Computed values

DFT (LDA) predicts that the (110) tetragonal NiPt₂CoFe₆ surface (P4mm, no. 99) (7.7 Å thin film) has a magnetic moment of 2.0 μB per atom.